clean AlAs(110) slab, band of the C-C stretch of CH3 bonded to C (mixed with the rock of CH3 bonded to C; the higher in wavenumber of 2 such; 2 modes per cell) at the reacting site after the step AsH2C(CH3)3(g) → AsHC(CH3)3* + H* (at two bonded surface atoms (bare Al and bare As)), supercell cross-section 1.4 nm² | r2SCAN+rVV10 (remark: the product may have lower forms) | mean length of the stretching bonds 1.524 Å | Cartesian force constant between the bond's two atoms (along the bond) 17.4 eV/Å² | share of the named motion in the band 51 %